Simulation summary

Sr₃Ga₂As₄ (space group C2/c, no. 15), temperature: 600, carriers: holes, doping: 19 by r2SCAN meta-GGA → p-type power factor anisotropy at 600 K (AMSET, best-axis peak over worst-axis value at the same doping) 2.3, peak p-type ZT at 600 K with an assumed lattice thermal conductivity 0.20, hole deformation potential Ξ_h 1.5 eV, ε_inf specified in the AMSET settings 9.2
Cu₂CdGeTeS₃ (space group Cm, no. 8), temperature: 600, carriers: holes, doping: 19 by r2SCAN meta-GGA → p-type power factor anisotropy at 600 K (AMSET, best-axis peak over worst-axis value at the same doping) 2.5, peak p-type ZT at 600 K with an assumed lattice thermal conductivity 0.82, hole deformation potential Ξ_h 1.9 eV, ε_inf specified in the AMSET settings 9.5